DFT results

A surface Cu atom (bonded to 9 Cu, and to B and Cl of the adsorbate; 0.1 Å above the adsorbate-free surface's top heavy atom; one of 3 alike) beside intact adsorbed BCl3 on clean Cu(111) (coverage = 1.14/nm2) was studied in RPBE ΔSCF on r2SCAN+rVV10 geometries (remark: its lab check passed, but had no case like this), where its Cu 2p3/2 BE (vs. EF, one-point calibration to experiment) equals 932.79 eV and its copper 2p3/2 core-electron binding energy shift (ΔCEBE) from the same level in the substrate equals -0.02 eV.